In$_2$Ga$_3$As$_3$N$_2$ (C2, No. 5) by PBE (remark: doubtful: it includes the strain energy of another functional's geometry) => energy of mixing from In2Ga3As5 and In2Ga3N5 in the C2 structure 116.0 meV/atom